DFT results

Task: estimate the rev-vdW-DF2 result for the (100) surface of Ti2W3 (C2/m) (19.3 Å film).
Answer: calculated band gap 0.00 eV

Task: estimate the WC result for a (100)-oriented beta-gallium(III) oxide surface (12.1 Å film) (remark: doubtful: it includes the strain energy of another functional's geometry).
Answer: surface energy 0.74 J/m2

Task: estimate the DFT (PBEsol) result for Ge1 O6 Si2 (C2).
Answer: highest zone-centre vibration of the computed cell 1099 cm⁻¹ and energy of mixing from SiO2 and GeO2 in the P3221 structure 10.22 meV/atom

Q: What does r2SCAN meta-GGA give for AlB2-type hafnium diboride (P6/mmm)?
A: The density of states within about 0.4 eV of the Fermi level is 0.094 states/eV per atom.

Q: What does r2SCAN meta-GGA give for the B_C defect (next to 3 Ti and 3 Zr) in C3 Ti2 Zr1 (P-3m1) (1 in 12)?
A: The substitution energy is 1.37 eV.

Task: estimate the DFT (PBEsol) result for the Zn_Sn^{0} defect in ZnSnSb2 (zinc tin antimonide) (I-42d) (32-atom cell).
Answer: mean outward shift of the defect site's first shell of neighbours -0.185 Å and largest shift of a host atom 0.186 Å

Q: What does r²SCAN+D3(BJ) give for a freestanding sheet of Bi2Te3 (bismuth(III) telluride) (R-3m) (3 layers)?
A: The electron affinity is 4.36 eV.
Measurements on Bi2Te3 (R-3m) find an electron affinity of 5.2 eV.

Q: What does DFT (PBE) give for the v_Cd^{0} defect in Cd1 Ga1 In1 O4 (Imma) (28-atom cell)?
A: The net spin moment of the cell is 2 μB and the largest spin moment on one atom is 0.425 μB.